First-principles data

At the DFT (PBEsol) level, Ir₈Te₉S₃ in No. 1 shows a formation energy referenced to the Pbcn phases of Ir₂S₃ and Ir₂Te₃ of 107.1 meV/atom.